[PBE+D3(BJ)] KLaSn2O6 [P4/mmm] (remark: doubtful: it includes the strain energy of another functional's geometry): formation energy from the elements = -2.0 eV per atom